Calculated properties

At the DFT-PBEsol level, ZrTiCN (P4/mmm) shows a volumetric mass density of 6.223 g/cm^3, a ⟨dNN⟩ of 2.216 Å, a lattice parameter along the a axis of 3.134 Å, a unit cell dimension c of 4.485 Å and an average distance from the Ti site to its 6 nearest neighbors of 2.225 Å.

According to DFT-PBE, Fe2AuNi (P2/m) has a volumetric mass density of 11.46 g/cm^3, a ⟨dNN⟩ of 2.612 Å, a lattice parameter along the a axis of 4.442 Å, a b of 2.750 Å, a unit cell dimension c of 4.559 Å and a β (conventional cell) of 107.0 °.